Simulation summary

Formula & Symmetry & System & Functional & Remark & Result \\
\hline
ordered Si0.5Ge0.5O2 & P1 & under biaxial strain of +0.5% in the (100) plane & DFT (PBEsol) & - & strain energy per atom 0.153 meV/atom; mean in-plane stress (negative in compression) 0.369 GPa \\
Rb2HfBr4I2 & C2/m & +2.4% [010] uniaxial strain, lateral dimensions fixed & DFT (r2SCAN) & - & strain energy per atom 1.228 meV/atom; σ_uniaxial (tensile > 0) 0.403 GPa \\
Mg2La2Pd & I4/mmm & +3% equibiaxial strain in (001), other strain components zero & hybrid DFT (HSE06) & - & strain energy per atom 14.96 meV/atom; mean in-plane stress (negative in compression) 2.735 GPa \\
HfCoNiSi3 & R3m & under biaxial strain of +0.5% in the (0001) plane & PET-OMAD-S (machine-learned potential) & - & strain energy per atom 0.537 meV/atom; mean in-plane stress (negative in compression) 1.154 GPa \\
MgGeN2 & I-42d & -3.6% biaxial strain in the (110) plane, other dimensions held & DFT (r2SCAN) & - & strain energy per atom 39.83 meV/atom; mean in-plane stress (negative in compression) -15.72 GPa \\
α-MgCl2 & R-3m & +5.4% shear deformation between [1-100] and [11-20] & PBEsol+D3(BJ) & - & strain energy per atom 5.427 meV/atom; τ 1.542 GPa \\
AlSb & P63/mmc & under biaxial strain of -1% in the (0001) plane & DFT (r2SCAN) & doubtful & strain energy per atom 1.260 meV/atom \\
2H-SnS2 & P-3m1 & +1.5% shear strain between [1-100] and [0001] & rev-vdW-DF2 & - & strain energy per atom 0.161 meV/atom; τ 0.148 GPa \\
GeSi2 & P3m1 & +1.2% uniaxial strain along [0001] & Tersoff (force field) & - & strain energy per atom 1.529 meV/atom; σ_uniaxial (tensile > 0) 1.955 GPa \\
ordered CdS0.25Se0.75 & Pm & under biaxial strain of -0.8% in the (001) plane & PET-OMat-S (machine-learned potential) & - & strain energy per atom 0.752 meV/atom; mean in-plane stress (negative in compression) -0.535 GPa \\
KTlCu4Nb2S8 & Pm & +1% biaxial strain in the (100) plane & MACE-MPA-0 (machine-learned potential) & - & strain energy per atom 0.642 meV/atom; mean in-plane stress (negative in compression) 0.405 GPa \\
ordered Si0.5Ge0.5 & P3m1 & under biaxial strain of +1.5% in the (0001) plane & DFT (PBEsol) & - & strain energy per atom 5.736 meV/atom; mean in-plane stress (negative in compression) 2.804 GPa \\
CaO3 & Aea2 & +1.5% biaxial strain in the (001) plane & DFT-LDA & - & strain energy per atom 2.207 meV/atom; mean in-plane stress (negative in compression) 2.383 GPa \\
CaSnS2 & P4/mmm & under biaxial strain of +1.5% in the (001) plane & DFT (r2SCAN) & - & strain energy per atom 4.843 meV/atom; mean in-plane stress (negative in compression) 2.077 GPa \\
In2Al3P4Sb & R3m & +1% biaxial strain in the (11-20) plane & DFT (r2SCAN) & - & strain energy per atom 2.275 meV/atom; mean in-plane stress (negative in compression) 1.479 GPa \\
Y2H2SeS3 & Pm & +1.5% [010] uniaxial strain, lateral dimensions fixed & rVV10 & - & strain energy per atom 1.174 meV/atom; σ_uniaxial (tensile > 0) 1.115 GPa \\
In4NP3 & R3m & under biaxial strain of +1% in the (0001) plane & DFT (r2SCAN) & - & strain energy per atom 2.090 meV/atom; mean in-plane stress (negative in compression) 1.441 GPa \\
HfPtPdCu & I-4m2 & under biaxial strain of +1.6% in the (001) plane & DFT (r2SCAN) & doubtful & strain energy per atom 6.049 meV/atom \\
RbKZnSn & P21/m & +3.6% equibiaxial strain in (001), other strain components zero & DFT (r2SCAN) & - & strain energy per atom 8.304 meV/atom; mean in-plane stress (negative in compression) 0.906 GPa \\
Ta7Pt & I4/mmm & under uniaxial strain of -0.5% in the [100] direction & EAM (force field) & - & strain energy per atom 0.249 meV/atom; σ_uniaxial (tensile > 0) -0.891 GPa \\
Mg2CdZnSe4 & Cm & +1.6% biaxial strain in the (001) plane & DFT (PBEsol) & - & strain energy per atom 2.635 meV/atom; mean in-plane stress (negative in compression) 1.018 GPa \\
Cd4HgSSe4 & R3m & under biaxial strain of +0.8% in the (0001) plane & SOGGA & - & strain energy per atom 0.804 meV/atom; mean in-plane stress (negative in compression) 0.696 GPa \\
NiAs-type AlAs & - & under uniaxial strain of +2% in the [0001] direction & BEEF-vdW & doubtful & strain energy per atom 2.078 meV/atom \\
Na3TeF & Pm-3m & under uniaxial strain of +2.4% in the [111] direction & DFT (r2SCAN) & - & strain energy per atom 1.983 meV/atom; σ_uniaxial (tensile > 0) 1.289 GPa \\